| compound | space group | case | functional | lowest Γ-point phonon frequency excluding acoustic modes (imaginary reported as negative) [cm-1] |
|---|---|---|---|---|
| cubic antiperovskite Ba3NAs | - | ε_[111] = +0.5%, uniaxial | r2SCAN | -190.5 |
| Fe2AsO5 | Imma, orthorhombic | - | CHGNet 0.3.0 (machine-learned potential) | -72.74 |